We ran HSE06 on Hf substituting for Ti in MgTiCu4 (F-43m) (1 in 4) and found that its electronic density of states near the Fermi level (within about 0.4 eV) is 0.424 states/eV per atom.
When Ni7Sn (Fm-3m) is calculated with LDA, the electronic density of states near the Fermi level (within about 0.4 eV) is 1.475 states/eV per atom, the spin polarisation near the Fermi level is -28.22 % and the largest on-site spin moment is 0.460 μB.
We ran PBEsol on calcium on the barium site in trigonal BaYCu2Ge2 (No. 164) (1 in 4) and found that its electronic density of states near the Fermi level (within about 0.4 eV) is 0.417 states/eV per atom.
We ran LDA on ruthenium on the germanium site in monoclinic copper germanium sulphide (No. 8) (1 in 5) and found that its electronic density of states near the Fermi level (within about 0.4 eV) is 0.215 states/eV per atom.
We ran PBEsol on a neutral aluminum-on-germanium antisite in tetragonal La2AlGe2 (No. 127) (30-atom cell) and found that its electronic density of states near the Fermi level (within about 0.4 eV) is 0.464 states/eV per atom.
We ran HSE06+D3(BJ) on zirconium on the niobium site in 2H-niobium(IV) selenide (1 in 8) (remark: doubtful: the cells may differ in a second way, such as a distortion that only some of them made, so their differences needn't come from the stated change) and found that its electronic density of states near the Fermi level (within about 0.4 eV) is 0.437 states/eV per atom.
When nickel on the gold site (12-fold site) in tetragonal Au6Ag (No. 123) (1 in 24) is calculated with HSE06, the electronic density of states near the Fermi level (within about 0.4 eV) is 0.259 states/eV per atom.
We ran r2SCAN on a neutral vacant yttrium site in orthorhombic YMnGe (No. 62) (24-atom cell) and found that its electronic density of states near the Fermi level (within about 0.4 eV) is 0.539 states/eV per atom, its spin polarisation near the Fermi level is 4.72 %, its total spin moment per cell is 1.141 μB and its largest on-site spin moment is 4.059 μB.
We ran SOGGA on monoclinic HfTi2MoN4 (No. 10) and found that its electronic density of states near the Fermi level (within about 0.4 eV) is 0.442 states/eV per atom.
We ran r2SCAN on silicon on the carbon site in hexagonal Ti2TlC (No. 194) (1 in 8) and found that its electronic density of states near the Fermi level (within about 0.4 eV) is 0.396 states/eV per atom.
When Zn substituting for Co (site 2 of 2) in Co2Si (Pnma) (1 in 16) is calculated with HSE06, the electronic density of states near the Fermi level (within about 0.4 eV) is 0.235 states/eV per atom, the spin polarisation near the Fermi level is 4.55 %, the total spin moment per cell is 14.32 μB and the largest on-site spin moment is 1.639 μB.
We ran r2SCAN on a neutral silver-on-palladium antisite (next to 6 Ag, 4 Pd and 2 Sn) in monoclinic Pd6Ag5Sn (No. 10) (24-atom cell) and found that its electronic density of states near the Fermi level (within about 0.4 eV) is 0.257 states/eV per atom.